crystal  space group  case  method  remark  result
oxygen vacancy (V_O) in amorphous indium gallium zinc oxide with In:Ga:Zn = 1:4:1  -  EF − E_CBM = 0, Δμ = 0 with respect to ½O2  HSE06  a learned potential made the glass; not checked against measurements  σ(E_f,min + Em,LR) over samples, q = +2 0.31 eV
reaction Sc(Me-amd)2* → Sc(Me-amd)* + Me-amd* on Al/Sc-terminated Al3Sc(111)  -  Me-amd: N,N'-dimethylacetamidinate  harmonic transition-state theory on optB88-vdW//rev-vdW-DF2  the same calculation in rev-vdW-DF2 missed its lab check on barriers  log10 of the forward rate constant in s⁻¹ at 200 °C 0.1; log10 of the forward rate constant in s⁻¹ at 300 °C 2.1; log10 of the forward rate constant in s⁻¹ at 400 °C 3.5; log₁₀(k_−1/s⁻¹), reverse step, per site with θ = 1 for each reacting adsorbate, T = 300 °C 8.3
e + BS → B+ + S- + e (ion-pair production, gas phase)  -  -  PBE0-D3(BJ)//ωB97X-D3(BJ)  not checked against measurements  0 K thermochemical threshold energy 12.49 eV
SiClF3* dissociation to SiF3* + Cl* on Si-terminated PtSi(011) (cell axes ordered b < a < c)  -  -  rev-vdW-DF2  -  stretched Si-Cl bond length in the TS geometry (bond breaking) 2.19 Å; imaginary frequency of the transition state (magnitude, rigid slab) 49 cm⁻¹; Bader charge on the adsorbate in the transition state (net) -0.28 e; ΔZPE‡ (forward) -0.03 eV
reaction Si(SiH3)2(OH)-SiH3 + HF (Si-Si cleavage, aqueous, Si cluster model)  -  4 additional explicit water molecules, 1 M etchant, associative mechanism  r2SCAN-D4/SMD//B3LYP-D4  this method missed its lab check  Gibbs free energy barrier at 25 °C (largest rise from the reactants or any preceding minimum) 90.7 kJ mol⁻¹; log10 of the per-bond transition state theory rate in s⁻¹ at 25 °C in 1 M etchant -3.1
NiAl  Pm-3m, cubic  freestanding 1.82-nm-thick (110)-oriented thin film, slab of 9 atomic layers, ordered F adlayer (8.6 atoms/nm²) on the top surface  r2SCAN  not checked against measurements  surface binding energy per adsorbed F atom with respect to ½ F2 (negative if favourable, not ZPE-corrected) -3.86 eV
Ir  Fm-3m, cubic  B on an interstitial site at the 90° (edge) 1/2⟨110⟩ dislocation, dislocation with b = 1/2⟨110⟩ lying along ⟨112⟩ in the (111) slip plane, defect–image distance 9.4 Å along the line  PBEsol  the same calculation in r2SCAN missed its lab check in other metals  Eb to the dislocation, positive if attractive 1.63 eV
wurtzite AlN  P63mc  vacancy of Al next to a vacancy of N, charge -2  r2SCAN  such values missed their lab check, which had only other elements  initial-state EB(defective) − EB(pristine) for Al 2p, averaged over 3 atoms 2.3 Å from the defect center -0.26 eV; mean Al 2p BE shift vs. defect-free bulk in the initial-state approximation (2 atoms 3.2 Å from the defect centre, lower-valued of 2 groups at this distance) -1.36 eV; average initial-state Al 2p core-level shift (CLS, binding-energy scale) from pristine bulk for 2 atoms in the shell 3.2 Å from the defect center, higher in value of the shell's 2 environments -1.30 eV; initial-state EB(defective) − EB(pristine) for Al 2p, averaged over 2 atoms 3.6 Å from the defect center -1.25 eV; initial-state EB(defective) − EB(pristine) for Al 2p, averaged over 2 atoms 3.9 Å from the defect center -1.35 eV
clean p(2×2)-reconstructed Si(100) surface with asymmetric dimers  -  band of the antisymmetric deformation of CH3 bonded to C (mixed with the antisymmetric deformation of CH3 bonded to N; scissor of CH2 bonded to C and N; 8 modes per cell) at the reacting site after the step Hf(NEtMe)4 → Hf(NEtMe)3* + NEtMe*, in-plane cell area of 1.2 nm²  PBEsol  not checked against measurements; the product may have lower forms  IR intensity per cell from the dynamic dipole normal to the surface 2.3 km/mol
4H-SiC  P63mc  B on C's site next to B on C's site, in its lowest form at each charge  HSE06  not checked against measurements  minimum principal component of the elastic dipole tensor, charge state +1, Fermi level at the valence band maximum (positive for expansion) -2.0 eV; intermediate principal value of the elastic dipole tensor (positive = expansive) for charge state +1, Fermi level at the VBM 16.7 eV; P_max(q = +1, EF = E_VBM), largest eigenvalue of the elastic dipole tensor (positive = expansion) 22.1 eV
gas-phase dissociation Ta(tBu)Cl4⁻ → TaCl4⁻ + tBu  -  -  ωB97M-V//ωB97X-D3(BJ)  not checked against measurements; a ground state's spin is unsure  E_diss at 0 K 2.26 eV
H-transfer step from adsorbed CH3CH2CH2 to the Ni(111) surface, CH3CH2CH2* → CH3CH2CH* + H*  -  -  harmonic transition-state theory on RPBE//rev-vdW-DF2  -  log10 of the forward rate constant in s⁻¹ at 200 °C 10.0; log10 of the forward rate constant in s⁻¹ at 300 °C 10.6; log10 of the forward rate constant in s⁻¹ at 400 °C 11.0; log₁₀(k_−1/s⁻¹), reverse step, per site with θ = 1 for each reacting adsorbate, T = 300 °C 7.1
CH3C(CH)NC(CH3)(O)O adsorbate on Cu(111)  -  -  RPBE//rev-vdW-DF2  the same calculation in rev-vdW-DF2 missed its lab check  E_f (vs. CH4(g), NH3(g), H2O(g), H2(g)) 9.65 eV
Nb4N5  I4/m, tetragonal  crystal structure from r2SCAN  HSE06 + Boltzmann transport with a constant mean free path  not checked against measurements  orbital magnetoresistance with the field perpendicular to the current (three-axis average, field × mean free path = 100 T nm) 0.82 %; orbital magnetoresistance with the field perpendicular to the current (three-axis average, field × mean free path = 1000 T nm) 30 %; longitudinal orbital MR ratio [ρ(B) − ρ(0)]/ρ(0) at Bℓ = 100 T nm, three-axis mean 0.16 %; longitudinal orbital MR ratio [ρ(B) − ρ(0)]/ρ(0) at Bℓ = 1000 T nm, three-axis mean 4.6 %
Ru adatom on a free-standing GaS monolayer containing a single top-layer S vacancy  -  -  RPBE on r2SCAN+rVV10 geometries  not checked against measurements; the highest hop lies on one face, not in the crossing; leaving the opening costs more  trans-sheet penetration energy barrier measured from the deepest adsorption or binding site 4.80 eV
the gas-phase dissociative ionization e⁻ + PtOF2 → PtOF⁺ + F + 2 e⁻  -  -  r2SCAN-D4//ωB97X-D3(BJ)  not checked against measurements  0 K thermochemical threshold energy 13.75 eV
the reaction CH2CCHCCH* → CHCCHCCH* + H* on Al-terminated RuAl(100)  -  -  rev-vdW-DF2  this method missed its lab check  transition-state energy relative to the adsorbed reactant 1.04 eV; transition-state energy referenced to the vapor-phase reactant -2.03 eV
pair of neutral Co and Ba atoms in vacuum  -  lowest potential curve found, separated-atom asymptote set to zero  scalar-relativistic CCSD(T)  not checked against measurements; less sure, as one determinant describes the pair poorly  interaction potential at an internuclear distance of 2 Å 0.589 eV
the gas-phase reaction CH3CH2OH + Si(OCH3)(OSiH3)3 → Si(OH)(OSiH3)3 + CH3CH2OCH3  -  second reactant: a molecular model of a methoxy group; surface modeled: silica  r2SCAN-D4//ωB97X-D3(BJ)  not checked against measurements  activation enthalpy at 298 K relative to the separated reactants on the singlet surface 239.0 kJ mol⁻¹
fragmentation of gaseous CH2Br⁺ to CHBr⁺ and a neutral H atom  -  -  ωB97M-V//ωB97X-D3(BJ)  not checked against measurements  E_diss at 0 K 4.77 eV
HF-induced Si–N bond breaking in water at the SiH-NH vertex of a Si4(NH)6 cage that represents silicon nitride and carries H at its remaining vertices  -  3 additional explicit water molecules, 1 M etchant, associative mechanism  PBE0-D3(BJ)/SMD//B3LYP-D4  this method missed its lab check; the change with temperature is unreliable; ωB97M-V's Si-N barriers are far below those from measured etch rates  log10 of the per-bond transition state theory rate in s⁻¹ at 80 °C in 1 M etchant 8.2
layered hexagonal (held flat) AlN with La on 16.7% of the cation sites  -  clamped to the wurtzite phase's (0001) plane at +2% biaxial strain, one quasi-random Al40La8N48 cell  r2SCAN  not checked against measurements  energy above the wurtzite film 349.1 meV per formula unit
SiOCH model surface of methylated a-SiO2 (2.8 Si-CH3/nm², 1.4 OH/nm²)  -  reaction toluidine → C7H8N* + H* (by N-H scission, opening one of the surface's Si-O bonds; toluidine = p-toluidine), A = 1.45 nm² per cell  r2SCAN+rVV10  not checked against measurements; one patch of a glass that a learned potential made; the slab may have a lower form  reaction energy to the adsorbed products, relative to the separated reactants 0.47 eV
W native oxide, modeled as a-WO3 with 4.1 OH/nm²  -  reaction O-H* + MoCl5 → O-MoCl4* + HCl at a full inhibitor layer of butylphosphonic acid (bound by BuPO3H2 + OH* → PC4H10O3* + H2O; 1.4 per nm²), less one molecule per cell,, A = 1.46 nm² per cell  optB88-vdW//r2SCAN+rVV10  not checked against measurements; one patch of a glass that a learned potential made  energy of the transition state with respect to the separated reactants -0.48 eV; barrier height measured from the adsorbed state 0.54 eV; ETS(inhibited) − ETS(uninhibited), each at its best site -0.10 eV; reaction energy to the adsorbed products, relative to the separated reactants -1.12 eV; energy of the separated products relative to the separated reactants -0.73 eV